Computed values

Compound	System	Functional	Remark	Lower end of the estimated range of log10 of the TiN(100) versus Si3N4 uptake-rate ratio at 150 °C	Lower end of the estimated range of log10 of the TiN(100) versus Si3N4 uptake-rate ratio at 250 °C	Upper-bound log10 uptake-rate ratio TiN(100)/Si3N4 at 150 °C	Upper-bound log10 uptake-rate ratio TiN(100)/Si3N4 at 250 °C
clean TiN(100) slab versus an a-Si3N4 slab with mixed termination (4.3 NH2 + 4.3 NH per nm²)	initial uptake of bis(cyclopentadienyl)ruthenium after the inhibitor 3-hexyne (100 Pa; a full layer wherever it stays), precursor at 10 Pa	transition-state theory on rev-vdW-DF2//r2SCAN+rVV10 (no better than guessing on published processes)	this method missed its lab check on sticking probabilities; first steps on ideal surfaces, not a film's selectivity; one patch of a glass that a learned potential made; the limits are for a further step that takes 1 s or no time; the slab has a lower form; this approach missed its lab check on selectivity; uptake on TiN(100) is rough	11.9	9.8	16.9	13.9